Simulation summary

compound	case	method	remark	result
P on Si's site with added H near the interface of SiO2 on the polar faces of 4H-SiC	3.2 Å into the 4H-SiC from interface 1, the Si face, (0001), of 4H-SiC against SiO2	DFT-HSE06	one site in one model; the passivant doesn't stay bonded at the defect; not checked against measurements	binding energy with respect to free atomic hydrogen (positive when bound) for EF at the valence band edge of 4H-SiC 1.36 eV
N on O's site with added H near the interface of amorphous Al2O3 on amorphous InGaZnO4	0.2 Å into the amorphous InGaZnO4 from interface 1	DFT-r2SCAN	one site in one model; includes a wider rearrangement of the stack; not checked against measurements	binding energy Eb referenced to an isolated H atom, positive for a bound state, with the defect charge unchanged at +2 3.15 eV
N on Si's site with added H near the interface of HfO2 on Si(001)	2.1 Å into the Si from interface 1, the upper (001) face of Si against HfO2	HISS	one site in one model; includes a wider rearrangement of the stack; not checked against measurements	binding energy Eb referenced to an isolated H atom, positive for a bound state, with the defect charge unchanged at 0 3.22 eV; dissociation energy to release a free H atom with the Fermi level at midgap of Si (positive if bound) 3.22 eV; dissociation energy to release a free H atom with the Fermi level at the CBM of Si (positive if bound) 2.84 eV
Ga-site vacancy with H added, near the interface of pseudomorphic Al0.25Ga0.75N on GaN(0001)	4.2 Å into the Al0.25Ga0.75N from interface 1, the Ga face, (0001), of GaN against Al0.25Ga0.75N	HISS	one site in one model; a broken-symmetry spin state; not checked against measurements	binding energy Eb referenced to an isolated H atom, positive for a bound state, with the defect charge unchanged at +1 4.79 eV